DFT results

Within WC, a (0001) slab of SiGe (#166) (H-capped slab of thickness 6.4 Å) (remark: doubtful: it includes the strain energy of another functional's geometry) is found to have an excess energy per unit surface area vs. the bulk and free H2 molecules of 0.200 J/m².

CaSnPb2 (#123) was studied in r2SCAN, where its N(E) within ~0.4 eV of E_F equals 0.415 states/eV per atom.

A freestanding sheet of WMoO6 (#6) (number of layers: 1) was studied in vdW-DF, where its heat of formation equals -2.1 eV/atom.

The (110) surface of Ge (Ia-3) (7.5 Å film, hydrogen-capped) was studied in PW91, where its valence band maximum below the vacuum level equals 4.5 eV.

Within PBE, a (0001) slab of hcp elemental terbium (#194) (5.8-Å-thick slab) (remark: not the ground state) is found to have a surface energy of 0.8 J/m².

A freestanding sheet of B3P2N (#63) (number of layers: 1) was studied in r2SCAN (remark: doubtful: it includes the strain energy of another functional's geometry), where its heat of formation equals -0.3 eV/atom.

B6N3AsP2 (#157) was studied in PBE, where its hole eff. mass (directional harmonic avg.) equals 0.385 m_e, its Voigt–Reuss–Hill shear modulus equals 162.9 GPa, its Young's modulus (Voigt–Reuss–Hill average) equals 385.5 GPa, its maximum phonon frequency at Γ (simulation cell) equals 958.0 1/cm, its alloy formation enthalpy from the P3m1 parent compounds B2NP and B2NAs equals 0.017 meV atom⁻¹ and its VRH Poisson's ratio equals 0.183.

Within PBE, the (11-20) surface of InAlPSb (P3m1) (8.5 Å film) is found to have an average distance from each atom to its closest neighbor of 2.515 Å, a film thickness (nucleus to nucleus) of 7.717 Å and a minimum interatomic distance of 2.352 Å.

TaNbN (P3m1) was studied in r2SCAN+SOC, where its N(E) within ~0.4 eV of E_F equals 0.404 states/eV per atom.

A neutral Li-on-Na antisite in NaLiNb2O6 (R3) (40-atom cell, from the pure elements) was studied in PET-OMat-S (machine-learned potential), where its energy of formation equals -0.2 eV.

Within SevenNet-l3i5 (machine-learned potential), Sc substituting for Hf in HfTiSi4 (P-1) (1 in 6) is found to have a substitution energy E_sub of 0.1 eV.

Within PBE, the In_Mg[0] defect in MgInAlO4 (#160) (28-site supercell, all Δμ = 0 relative to the elemental phases) (remark: doubtful: it includes the strain energy of another functional's geometry) is found to have an energy of formation of 4.6 eV.